r2SCAN run on Mn on the Al site at the coincidence interface between Al3Sc(111) and O-terminated α-quartz SiO2(0001), A = 0.87 nm² per solute, coincidence lattice of 3:4 surface meshes, azimuthal rotation 30°, SiO2 strained by 1.7% and 1.7% (remark: not checked against measurements; an idealized interface, with no sites tried inside the SiO2; the partner has distorted; a lower structure may exist) finished: segregation energy from a substitutional site in bulk Al3Sc (negative if bound) (most stable site) = -0.19 eV
r2SCAN run on Al substituting for Sc at the Σ3 (112)[1-10] symmetric tilt grain boundary in L12 Al3Sc, substituting on the most compressed Sc site, one antisite atom per 1.64 nm² (remark: not checked against measurements) finished: segregation energy from a substitutional site in bulk Al3Sc (negative if bound) = -0.63 eV
rev-vdW-DF2 run on Sc substituting for Al at the coincidence interface of Al3Sc(111) with two sheets of graphene, 0.87 nm² per antisite atom, surface-cell ratio 3:16, rotation angle 30°, 1.8% and 1.8% strain applied to graphene (remark: not checked against measurements; an idealized interface, with no sites tried inside the graphene; the antisite atom relaxes over 1 Å off that site) finished: segregation energy from a substitutional site in bulk Al3Sc (negative if bound) (most stable site) = -0.95 eV
r2SCAN run on P substituting for Al at the coincidence interface of Al3Sc(111) with Ru(0001), substituting on the most open Al site, one solute atom per 0.87 nm², matched at 3:13 surface cells, rotated by 16.1°, Ru strained by 2.7% and 2.7% (remark: not checked against measurements; an idealized interface, with no sites tried inside the Ru) finished: segregation energy from a substitutional site in bulk Al3Sc (negative if bound) = -0.39 eV